Computed values

r²SCAN+rVV10 run on borosilicate glass with a 4:15 molar ratio of boron to silicon (model composition Si30B8O72), one CO2 molecule, at one cell's bottleneck, in a ring of 9 Si, 1 B and 10 O atoms, centred 1.81 Å from the nearest atom of the undisturbed glass, closest contact C to O 2.49 Å, at the transition state (remark: the glass is a bond-switching model) finished: 7th highest harmonic normal-mode frequency of the gas species with the glass network fixed = 140 cm⁻¹, 8th highest harmonic normal-mode frequency of the gas species with the glass network fixed = 110 cm⁻¹
r²SCAN+rVV10 run on amorphous MgSiO3, one N2 molecule, at one cell's lowest site, centred 2.58 Å from the nearest atom of the undisturbed glass, closest contact N to Mg 2.44 Å, at rest (remark: a learned potential made the glass) finished: maximum guest harmonic frequency in the frozen-host approximation = 2490 cm⁻¹, ω_harm of the guest (2nd highest mode, fixed host) = 290 cm⁻¹, harmonic vibrational frequency of the guest's 3rd highest mode with the glass atoms frozen = 210 cm⁻¹, 4th highest harmonic normal-mode frequency of the gas species with the glass network fixed = 180 cm⁻¹, 5th highest harmonic normal-mode frequency of the gas species with the glass network fixed = 110 cm⁻¹, 6th highest harmonic normal-mode frequency of the gas species with the glass network fixed = 80 cm⁻¹
r²SCAN+rVV10 run on amorphous ZrSiO4, one Ne atom, at one cell's lowest site, centred 2.82 Å from the nearest atom of the undisturbed glass, closest contact Ne to O 2.83 Å, at rest (remark: a learned potential made the glass) finished: maximum guest harmonic frequency in the frozen-host approximation = 100 cm⁻¹, ω_harm of the guest (2nd highest mode, fixed host) = 80 cm⁻¹, harmonic vibrational frequency of the guest's 3rd highest mode with the glass atoms frozen = 50 cm⁻¹
r²SCAN+rVV10 run on a-La2Si2O7, one H2O molecule, at one cell's bottleneck, centred 1.57 Å from the nearest atom of the undisturbed glass, closest contact H to O 1.39 Å, at the transition state (remark: a learned potential made the glass; bonds of the glass change; for the intact gas, which may also react with the glass; what the saddle joins is unconfirmed; the barrier is only a lower bound for its path; a lower path may be missing) finished: maximum guest harmonic frequency in the frozen-host approximation = 2980 cm⁻¹, ω_harm of the guest (2nd highest mode, fixed host) = 2250 cm⁻¹, harmonic vibrational frequency of the guest's 3rd highest mode with the glass atoms frozen = 1600 cm⁻¹, 4th highest harmonic normal-mode frequency of the gas species with the glass network fixed = 1330 cm⁻¹, 5th highest harmonic normal-mode frequency of the gas species with the glass network fixed = 1060 cm⁻¹, 6th highest harmonic normal-mode frequency of the gas species with the glass network fixed = 800 cm⁻¹
r²SCAN+rVV10 run on a-As2Se3, one NO molecule, at one cell's lowest site, centred 3.03 Å from the nearest atom of the undisturbed glass, closest contact N to As 2.83 Å, at rest (remark: a learned potential made the glass; the search can miss sites where the gas takes an electron or reacts) finished: maximum guest harmonic frequency in the frozen-host approximation = 1870 cm⁻¹, ω_harm of the guest (2nd highest mode, fixed host) = 210 cm⁻¹, harmonic vibrational frequency of the guest's 3rd highest mode with the glass atoms frozen = 160 cm⁻¹, 4th highest harmonic normal-mode frequency of the gas species with the glass network fixed = 110 cm⁻¹, 5th highest harmonic normal-mode frequency of the gas species with the glass network fixed = 100 cm⁻¹, 6th highest harmonic normal-mode frequency of the gas species with the glass network fixed = 80 cm⁻¹